According to transition-state theory on RPBE, a single Mg atom adsorbed at a close-packed step of Ni(100) (remark: the same calculation in r2SCAN+rVV10 missed its lab check on barriers) has a single-path rate of adatom descent at the step via the hopping mechanism at 25 °C of 380 s⁻¹, a single-path rate of adatom descent at the step via the hopping mechanism at 100 °C of 42000 s⁻¹, a single-path rate of adatom descent at the step via the hopping mechanism at 250 °C of 8.8e+06 s⁻¹ and a single-path rate of adatom descent at the step via the hopping mechanism at 400 °C of 1.7e+08 s⁻¹.
According to transition-state theory on r2SCAN+rVV10, a single Co adatom at an A step (with a square microfacet) of Re(0001) (remark: this method missed its lab check on barriers; functionals disagree on its spin) has a single-path rate of adatom descent at the step via the hopping mechanism at 25 °C of 29000 s⁻¹, a single-path rate of adatom descent at the step via the hopping mechanism at 100 °C of 1.3e+06 s⁻¹, a single-path rate of adatom descent at the step via the hopping mechanism at 250 °C of 9.3e+07 s⁻¹ and a single-path rate of adatom descent at the step via the hopping mechanism at 400 °C of 1e+09 s⁻¹.